First-principles data

hexagonal Ag$_3$In$_3$Zn(0001) in No. 194, 4.5 Å thick film
functional: HISS
computed VBM–CBM gap: 0.00 eV

Ge7S3SeTe3 in P1, Sb substituting for Ge (next to 1 S and 2 Se), 1 in 14
functional: BEEF-vdW
remark: doubtful
substitution energy: 0.35 eV

rhombohedral As$_3$BGa$_4$Sb$_2$(11-20) in No. 160, 8.0 Å thick film
functional: MACE-MPA-0 (machine-learned potential)
surface energy per unit area: 0.46 J/m2

cubic Al$_{12}$Mn in No. 204, Li substitutional on Mn (Li$_{Mn}$), 1 out of 4
functional: DFT (r2SCAN)
unit cell dimension a: 7.449 Å
mean dopant-site bond length (CN = 12): 2.734 Å
lattice volume change on a per-atom basis: 1.370 %

orthorhombic Al$_2$AuZr(0 0 1) in No. 63, 13.4 Å thick film
functional: rMS-RPBEl
DOS near E$_F$ (about ±0.2 eV): 0.662 states/eV per atom

tetragonal Ru$_4$ScSn$_3$ in No. 139, As substitutional on Sn (As$_{Sn}$) (site 2 of 2), 1 out of 12
functional: hybrid DFT (HSE06)
DOS near E$_F$ (about ±0.4 eV): 0.162 states/eV per atom

L12 Rh$_3$Ta, Pt substitutional on Ta (Pt$_{Ta}$), 1 out of 8
functional: hybrid DFT (HSE06)
DOS near E$_F$ (about ±0.4 eV): 0.502 states/eV per atom

orthorhombic Hf$_2$N$_2$O$_3$Ti in No. 38, neutral Hf on the Ti site (Hf$_{Ti}$), calculated in a cell of 48 atoms
functional: HISS
computed widest gap in the density of states around E$_F$: 3.990 eV
computed gap between the highest occupied and lowest unoccupied levels: 3.990 eV

orthorhombic Cu$_2$Ti(1 0 0) in No. 63, 15.7 Å thick film
functional: hybrid DFT (HSE06)
workfunction: 4.88 eV

Rh3CuAl4 in Pmmm, neutral Al vacancy (next to 4 Cu and 4 Rh), 32-atom cell, from the pure elements
functional: BEEF-vdW
energy of formation: 1.98 eV

tetragonal Co$_2$Ga$_3$Mn(1 1 0) in No. 123, 5.9 Å thick film
functional: DFT (PBEsol)
mean NN distance: 2.440 Å
z$_{max}$ − z$_{min}$ of the slab's atomic positions: 4.355 Å
shortest interatomic distance: 2.385 Å

orthorhombic Ag$_2$BiK$_4$Sb in No. 38
functional: hybrid DFT (HSE06)
computed widest gap in the density of states around E$_F$: 1.566 eV
computed gap between the highest occupied and lowest unoccupied levels: 1.566 eV

Nb2CuCS2 in P3m1, (11-20) surface, 8.3 Å film
functional: HSEsol
remark: doubtful: it includes the strain energy of another functional's geometry
surface energy per unit area: 1.62 J/m2

monoclinic BiIn$_3$S$_6$(0 1 0) in No. 11, 5.8 Å thick film
functional: hybrid DFT (HSE06)
computed lowest direct band-gap energy E$_{dir}$: 1.538 eV

tetragonal Al$_2$Ni$_2$Y in No. 139
functional: DFT (r2SCAN)
unit cell dimension a: 3.978 Å
c lattice constant: 10.19 Å
mass density: 5.358 g/cm³
mean NN distance: 2.508 Å
shortest interatomic distance: 2.324 Å

LaRhGa5 in P4/mmm
functional: DFT (r2SCAN)
DOS near E$_F$ (about ±0.4 eV): 0.322 states/eV per atom